Calculated properties

compound & space group & system & method & remark & result \\
\hline
non-crystalline Al$_{2}$O$_{3}$ with 7.2 surface OH groups per square nanometer & - & reaction Mo(MeCp)(CO)2(NO) → Mo(MeCp)(CO)(NO)* + CO (Mo(MeCp)(CO)2(NO) = dicarbonyl(methylcyclopentadienyl)(nitrosyl)molybdenum) at a full inhibitor layer of acetic acid (bound by AcOH + OH* → C2H3O2* + H2O; 5.4 per nm²), less one molecule per cell,, 1.11 nm² of surface per supercell & r2SCAN+rVV10 & not checked against measurements; one patch of a glass that a learned potential made; the reference layer relaxed to a lower form; the slab has a lower form & transition-state energy (relative to the separated reactants) 2.06 eV; activation barrier (from the adsorbed state) 2.96 eV; shift of the transition-state energy by the inhibitor (inhibited less uninhibited surface, each at its best site) 1.96 eV; reaction energy (from the separated reactants to the adsorbed products) 1.15 eV; reaction energy (from the separated reactants to the separated products) 1.33 eV \\
hcp/bcc Os(0001)/W(110) heterointerface & - & written bottom/top, 15:14 surface unit cells matched, mismatch strain up to 1%, each crystal twisted by 11° from the previous one (close-packed rows) & LAK + Landauer transport & the same calculation in r2SCAN missed its lab check; an idealized interface & specific resistance 1.39 fΩ m²; mean electron reflection probability (incident from the lower Os) 71.0 %; mean electron reflection probability (incident from the upper W) 42.7 %; Landauer conductance per area 0.4084 ×10¹⁵ S/m² \\
bare Mo(110) & - & C atom (bonded to 3 H and N; one of 6 alike) of intact adsorbed HfCp(NMe2)3, coverage 0.89 per nm² & r2SCAN+rVV10 & - & shortest bond length C-H 1.09 Å; longest bond length C-H 1.12 Å; bond length C-N 1.46 Å; height above the adsorbate-free surface's top heavy atom 2.8 Å \\
ferroelectric lithium metaniobate & R3c, rhombohedral & substitutional La on the Nb site (La$_{\mathrm{Nb}}$) & DD-RSH-CAM & less sure for a partly filled d or f shell & transition level above valence band (+4/+2) 1.95 eV; transition level below conduction band (+4/+2) 4.34 eV; transition level above valence band (+2/-2) 2.47 eV; transition level below conduction band (+2/-2) 3.82 eV \\
the gas-phase dissociative ionization e⁻ + In(CH2tBu)Cl2 → In(CH2tBu)Cl + Cl⁺ + 2 e⁻ & - & - & ωB97M-V//ωB97X-D3(BJ) & not checked against measurements & thermochemical threshold energy at 0 K 16.98 eV \\
amorphous Ga2O3 & - & O atom (bonded to 3 Ga; 3.75 Å from the defect) at interstitial H (charge +1; as a hydroxyl; nearest metals Ga at 2.4 Å, Ga at 2.5 Å, Ga at 2.6 Å, Ga at 2.6 Å and Ga at 2.7 Å) & DFT-r2SCAN & not checked against measurements; a learned potential made the glass; without the cell's charged background, about 0.2 eV higher per unit of positive charge; with the core hole its sign may differ & initial-state O 1s binding-energy shift (relative to its element's mean in the defect-free film) -0.04 eV; initial-state O 1s binding-energy shift (relative to the same atom without the defect) -0.02 eV \\
gaseous NiFCl & - & name: chlorofluoronickel & binary-encounter-Bethe (BEB) theory on Hartree-Fock orbitals with an ωB97M-V threshold & not checked against measurements; Hartree-Fock's electronic state may differ from DFT's & total electron-impact ionization cross section at 12 eV 0.0196 Å²; total electron-impact ionization cross section at 15 eV 0.548 Å²; total electron-impact ionization cross section at 20 eV 1.86 Å²; total electron-impact ionization cross section at 30 eV 3.90 Å²; total electron-impact ionization cross section at 50 eV 5.83 Å²; total electron-impact ionization cross section at 70 eV 6.45 Å² \\
gas-phase dissociation iPr-fmd → (CH3)2CHNCHN + iPr & - & parent molecule: the neutral radical of the N,N'-diisopropylformamidinato ligand & CCSD(T)//ωB97X-D3(BJ) & not checked against measurements & bond dissociation energy at 0 K 3.31 eV \\
N$_{2}$ adsorbed on hydroxylated rutile SnO$_{2}$(110), with 4.7 terminal OH and 4.7 bridging OH per nm² & - & molecular adsorption, coverage 0.78 nm⁻² & rev-vdW-DF2//r2SCAN+rVV10 & not checked against measurements; depends on the slab's thickness & adsorption energy (negative if bound) -0.13 eV \\
amorphous Si$_{3}$N$_{4}$ with surface densities of 4.3 NH$_{2}$ and 4.3 NH per nm² & - & reaction N-H* + HfCl4 → N-HfCl3* + HCl at a full inhibitor layer of butanoic acid (bound by nPrCOOH + NH2* → C4H7O2* + NH3; 4.3 per nm²), 1.16 nm² supercell, gas pressure 10 Pa & transition-state theory on HSE06-D3(BJ)//r2SCAN+rVV10 & not checked against measurements; from a constrained structure, not a true saddle; its edge-sharing tetrahedra may be unusually reactive; one patch of a glass that a learned potential made; the slab has a lower form; the true top may be higher; with estimated vibrations & Arrhenius activation energy of the reaction from the adsorbed state (250 °C) 1.48 eV; log10 of the rate constant of the reaction from the adsorbed state in s⁻¹ (250 °C) -1.1; log10 of the reaction probability per collision (250 °C) -7.1 \\
monoclinic ordered Hf$_{0.5}$Zr$_{0.5}$O$_{2}$ & Pc, monoclinic & complex formed by substitutional F on the O site and substitutional C on the O site (F$_{\mathrm{O}}$–C$_{\mathrm{O}}$), polar orthorhombic phase, Hf and Zr in alternate (001) planes, charge -3, on the O site with 2 Hf at 2.12 to 2.24 Å and 2 Zr at 2.15 to 2.26 Å and the O site with 2 Hf at 2.04 to 2.13 Å and 1 Zr at 2.17 Å, atom: C with 2 Hf at 2.10 to 2.11 Å, 2 Zr at 2.11 to 2.13 Å and 3 O at 2.66 to 2.72 Å, part of the defect & r2SCAN ΔSCF & such values missed their lab check & core-level C 1s binding-energy shift (relative to C on O's site at charge -2) -0.02 eV; initial-state part of the C 1s shift (relative to C on O's site at charge -2) 0.02 eV; final-state (screening) part of the C 1s shift (relative to C on O's site at charge -2) -0.04 eV \\
clean TiN(100) & - & tetrakis(dimethylamido)hafnium adsorbed on a full inhibitor layer of butylphosphonic acid (bound by BuPO3H2 → PC4H10O3* + ½ H2; 5.6 per nm²), 1.78 nm² of surface per supercell & r2SCAN+rVV10 & its electronic state is in doubt & shortest distance from the molecule's H to an inhibitor's H 2.25 Å; height of the precursor's Hf above the undisturbed layer's top heavy atom 4.1 Å; net Bader charge of the adsorbed molecule 0.01 e \\
3C-SiC & F-43m & B on C's site next to B on C's site, in its lowest form at each charge & DFT-HSE06 & not checked against measurements & transition level above the valence band top at a hydrostatic volume change of -1.5% (0/-1) 1.224 eV; transition level above the valence band top at a hydrostatic volume change of +1.5% (0/-1) 1.163 eV; transition level above the valence band top at -2% biaxial strain in the (001) plane in the most favourable orientation (0/-1) 1.379 eV; transition level above the valence band top at +2% biaxial strain in the (001) plane in the most favourable orientation (0/-1) 1.079 eV; transition level above the valence band top at -1% strain under uniaxial stress along [110] in the most favourable orientation (0/-1) 1.269 eV; transition level above the valence band top at +1% strain under uniaxial stress along [110] in the most favourable orientation (0/-1) 1.162 eV \\
Be and Hf co-doped wurtzite AlN (12.5% and 12.5% of cation sites, respectively) & - & stress-free, Al$_{36}$Be$_{6}$Hf$_{6}$N$_{48}$ SQS supercell, one configuration & DFT-r2SCAN & - & longitudinal sound speed along c at open circuit 8.40 km/s \\
h-boron nitride & - & interstitial Cl (Cl$_{\mathrm{i}}$) & G0W0 from r2SCAN + r2SCAN+rVV10 relaxation energies & a lower state may be missing; the host's gap may be too narrow; not converged with the cell's size; not checked against measurements & transition level above valence band (+1/0) 1.41 eV; transition level above valence band (0/-1) 2.06 eV \\
the transition state of the gas-phase abstraction Nb(CH3O)5 + H → Nb(CH3O)4(HCHO) + H2 & - & doublet path & ωB97X-D3(BJ) & - & C-H distance (breaking bond) 1.30 Å; C-H Mayer bond order (breaking bond) 0.56; H-H distance (forming bond) 1.00 Å; H-H Mayer bond order (forming bond) 0.42 \\
gas-phase dissociation HfCp(OH)2 → HfCp(OH) + OH & - & - & ωB97M-V//ωB97X-D3(BJ) & not checked against measurements; spin-contaminated & bond dissociation energy at 0 K 5.44 eV \\
a-In–Ga–Zn–O with cation ratio In:Ga:Zn = 5:1:6 & - & O atom (bonded to 1 In and 2 Zn; 3.73 Å from the defect) at interstitial H (charge -1; as a hydroxyl; nearest metals Zn at 2.4 Å, Zn at 2.5 Å, In at 2.5 Å, Zn at 2.5 Å and In at 2.9 Å) & HSE06 on r2SCAN geometries & such values missed their lab check; a learned potential made the glass; metals trap two of the electrons, and in HSE06 such forms are almost never as stable as charge +1; includes a lasting rearrangement of the glass & quadrupole coupling C_Q of ¹⁷O 4.50 MHz \\
CH$_{3}$OH adsorbate on Ir(111) precovered with ethylcyclopentadienyl at an areal density of 1.9 nm⁻² & - & slab area 1.61 × 10⁻¹⁴ cm² per cell & RPBE//rev-vdW-DF2 & the same calculation in rev-vdW-DF2 missed its lab check on clean surfaces; the clean surface's cell may differ in width; it binds differently on the clean surface & change in adsorption energy from the clean surface (positive if weaker) 0.22 eV \\
polar orthorhombic (Pca21) Hf0.5Zr0.5O2 with La on 6.25% of the cation sites, Si on 3.12% of the cation sites and compensating vacancies on 1.56% of the O sites & - & stress-free, one quasi-random Zr15Hf14La2SiO63 cell, single domain, axis 1 the long one and 3 along the polarization as counted from fluorite & DFT-r2SCAN & not checked against measurements & elastic constant C11 313 GPa; elastic constant C22 348 GPa; elastic constant C33 344 GPa; elastic constant C23 124 GPa; elastic constant C13 106 GPa; elastic constant C12 120 GPa \\
SiH$_{2}$Cl$_{2}$ on Si-terminated NbSi$_{2}$(10$\bar{1}$2) & - & - & optB88-vdW//rev-vdW-DF2 & the same calculation in rev-vdW-DF2 missed its lab check on binding energies; some starts fell apart, so it may be short-lived & harmonic free energy of adsorption at 10 Pa (200 °C) 0.45 eV; harmonic free energy of adsorption at 10 Pa (300 °C) 0.70 eV; harmonic free energy of adsorption at 10 Pa (400 °C) 0.96 eV \\
diamond cubic Si & Fd-3m & B on Si's site, charge -1, no free-carrier scattering, 1e20 defects/cm³ & r2SCAN + T-matrix and Boltzmann transport & this method missed its lab check on dopants that give free carriers & reduction of the lattice thermal conductivity at 300 K 22 %; added thermal resistivity at 300 K 1.7 m K/kW \\
adlayer of acac on Si-terminated CoSi2(111) & - & 1.12 nm² cell, acac: acetylacetonate & rev-vdW-DF2 & - & work function (0.9 per nm²) 3.92 eV; mean Bader charge per adsorbate (0.9 per nm²) -1.02 e; work function (1.8 per nm²) 3.26 eV; mean Bader charge per adsorbate (1.8 per nm²) -1.08 e; work function (2.7 per nm²) 2.87 eV; mean Bader charge per adsorbate (2.7 per nm²) -1.17 e \\
gas-phase reaction Li(MeCp) → Li + MeCp & - & - & ωB97M-V//PBE0-D3(BJ) & not checked against measurements & bond dissociation enthalpy at 298 K 347.4 kJ/mol; Gibbs energy of reaction at 298 K and 1 bar 306 kJ/mol; Gibbs energy of reaction at 500 K and 1 bar 278 kJ/mol; Gibbs energy of reaction at 700 K and 1 bar 250 kJ/mol \\